Within r²SCAN+rVV10, the polar Pca2₁ phase of Hf0.5Zr0.5O2 with 6.25 cat.% Ba and 6.25 cat.% W (zero pressure, single Hf14Zr14Ba2W2O64 SQS realization, lowest switching path found with all atoms free to move independently, 32 f.u.) (remark: not checked against measurements) is found to have an energy barrier for polarization reversal of 3.1 meV per formula unit. polar orthorhombic (Pca21) Hf0.75Zr0.25O2 with Sr on 6.25% of the cation sites and compensating vacancies on 3.12% of the O sites (stress-free, one quasi-random Hf23Zr7Sr2O62 cell, uniform polarization reversal with the polar and spacer layers swapping roles) was studied in LDA (remark: not checked against measurements), where its energy barrier for polarization reversal equals 64.5 meV per formula unit, its energy difference between the reversed and initial states at fixed dopant positions equals 59.0 meV per formula unit and its half of the polarisation reversal 2P_s along the c-axis equals 48.8 μC/cm². Within HSE06 on r²SCAN+rVV10 geometries, polar o-Hf0.5Zr0.5O2 with 12.5% of the cations replaced by Ce ((001) epitaxial film, biaxial strain of -2%, alloy modelled by one Hf14Zr14Ce4O64 SQS, spatially uniform switching by oxygen transit through the metal planes, via Pbcm) (remark: not checked against measurements) is found to have an energy barrier for polarization reversal of 156.9 meV per formula unit. Within r2SCAN, Hf0.5Zr0.5O2 (polar orthorhombic Pca2₁) doped with Y on 12.5% of the cation sublattice and charge-balanced by vacancies on 3.12% of O sites ((111) epitaxial film, biaxial strain of +2%, alloy modelled by one Hf14Zr14Y4O62 SQS, spatially uniform switching by oxygen transit through the metal planes, via Pbcm) (remark: not checked against measurements; the polar phase is strongly distorted) is found to have an energy barrier for polarization reversal of 193.0 meV per formula unit, an energy difference between the reversed and initial states at fixed dopant positions of 18.3 meV per formula unit and a half of the polarisation reversal 2P_s along the c-axis of 74.8 μC/cm². Within r2SCAN, wurtzite Al0.67Sc0.33N with Zn on 8.33% of the cation sites and Hf on 8.33% of the cation sites (stress-free, one quasi-random Al24Sc16Hf4Zn4N48 cell, uniform polarization reversal through the layered hexagonal structure) (remark: not checked against measurements) is found to have an energy barrier for polarization reversal of 56.3 meV per formula unit, an energy difference between the reversed and initial states at fixed dopant positions of 7.1 meV per formula unit and a half of the polarisation reversal 2P_s along the c-axis of 98.3 μC/cm². polar orthorhombic (Pca21) Hf0.5Zr0.5O2 with Mg on 6.25% of the cation sites and W on 6.25% of the cation sites (stress-free, one quasi-random Hf14Zr14Mg2W2O64 cell, lowest unconstrained path found for polarization reversal in 32 formula units) was studied in r²SCAN+rVV10 (remark: not checked against measurements), where its energy barrier for polarization reversal equals 35.6 meV per formula unit. Within r²SCAN+rVV10, wurtzite Al0.67Sc0.33N alloyed with Mg and Si at 4.17% and 4.17% of the cation sites, respectively (σ = 0, Al28Sc16Si2Mg2N48 SQS (one configuration), homogeneous P reversal, wurtzite → h-BN-like → inverted wurtzite) (remark: not checked against measurements) is found to have an energy barrier for polarization reversal of 82.9 meV per formula unit, an energy difference between the reversed and initial states at fixed dopant positions of 3.6 meV per formula unit and a half of the polarisation reversal 2P_s along the c-axis of 111.7 μC/cm². wurtzite GaN alloyed with Zn and Zr at 8.33% and 8.33% of the cation sites, respectively (biaxially strained (0%) (0001) film, single Ga40Zn4Zr4N48 SQS, coherent polarization reversal through the layered hexagonal phase) was studied in LDA (remark: not checked against measurements), where its energy barrier for polarization reversal equals 445.3 meV per formula unit, its energy difference between the reversed and initial states at fixed dopant positions equals -0.5 meV per formula unit and its half of the polarisation reversal 2P_s along the c-axis equals 128.9 μC/cm².